rev-vdW-DF2//r2SCAN+rVV10 run on otherwise H-terminated GaN(0001), reaction CH3* + H* → CH4(g) (recombinative desorption) at two neighbouring top atoms (Al-CH3 and Ga-H), H on 3 of every 4 surface atoms, 1.05 nm² slab cell (remark: not checked against measurements) finished: ΔE_rxn (separated products) = 1.80 eV
harmonic transition-state theory on RPBE//rev-vdW-DF2 run on reaction SiCl* → Cl* + Si* on Si-terminated C49-TiSi2(021) (axes a < c < b) finished: log10 of the forward rate coefficient in s⁻¹ at 200 °C = 4.3, log10 of the forward rate coefficient in s⁻¹ at 300 °C = 5.7, log10 of the forward rate coefficient in s⁻¹ at 400 °C = 6.7, log10 kb (s⁻¹ per site, unit coverages) at 300 °C = 6.3
transition-state theory on rev-vdW-DF2//r2SCAN+rVV10 run on hydroxylated monoclinic ZrO2(-111) facet bearing 4.5 bridging OH groups per square nanometer, reaction O-[C5H13O2Si]* + MoO2Cl2 → O-MoO2Cl* + [C5H13O2Si]Cl* at a full inhibitor layer of trimethoxy(propyl)silane (bound by Si(nPr)(OMe)3 + H* → SiC5H13O2* + CH4O; 2.3 per nm²), less one molecule per cell,, 1.33 nm² supercell, gas pressure 10 Pa (remark: not checked against measurements; with estimated vibrations) finished: log10 of the rate constant from the adsorbed state in s⁻¹ at 400 °C = -2.3
CCSD(T)//ωB97X-D3(BJ) run on In(OH)⁻ formation by electron attachment to gas-phase InCl(OH) with loss of a neutral chlorine atom (remark: not checked against measurements) finished: thermodynamic threshold energy at 0 K = 1.83 eV
DFT (PBEsol) run on β-phase Si3N4 (0001) surface with areal densities of 6.0 NH2/nm² and 6.0 NH/nm², band of the bend of CH bonded to two C and Hf (mixed with the C-C stretch of CH bonded to two C and Hf; the 3rd highest in wavenumber of 5 such; 6 modes per cell) at the reacting site after the step N-H* + Hf(MeCp)2Me(OMe) → N-Hf(MeCp)2(OMe)* + CH4, supercell cross-section 1.5 nm² (remark: not checked against measurements; the product may have lower forms) finished: infrared band strength per cell for out-of-plane polarisation = 57 km/mol
TASK run on threefold-coordinated Si with two O and one Si neighbours and an unpaired dangling bond, near the SiO2/Si(001) interface (model 2), 0.9 Å into the a-SiO2 from interface 1 (remark: one site in one model; one charge is only metastable; a nearby site is lower; a lower state of another sort isn't counted; the same calculation in HSE06 missed its lab check) finished: Et − Ev (0/-1), Si = 1.21 eV
r2SCAN with HSE06 band edges + a hydrogenic model with r2SCAN's band mass run on InAl7N8 [Cm], interstitial Na, an ordered alloy (remark: a lower state may be missing; the host's gap may be too narrow) finished: (+/0) defect level above the top of the valence band = 4.48 eV, (+/0) defect level below the bottom of the conduction band = 0.05 eV
scalar-relativistic r2SCAN run on neutral He atom interacting with a neutral Ti atom in vacuum, for the lowest-energy unrestricted determinant found finished: net number of unpaired spins at a separation of 2 Å = 4, net number of unpaired spins at a separation of 2.2 Å = 4, net number of unpaired spins at a separation of 2.4 Å = 4